Computed values

pristine cobalt (0001) substrate, surface Co atom (bonded to 9 Co, and to Al of the adsorbate; 0.1 Å above the adsorbate-free surface's top heavy atom; one of 2 alike) beside intact adsorbed AlEt3, θ = 1.19 nm⁻² by RPBE ΔSCF on r2SCAN+rVV10 geometries (remark: its lab check passed, but had no case like this; partly dissociated, with a bond stretched by over 18%; its calibration, in a metal, may not carry over; at best metastable, as a reacted form is lower; about the mean of a spin-split line) => Co 2p3/2 binding energy (referenced to the Fermi level, calibrated to one measured line) 778.16 eV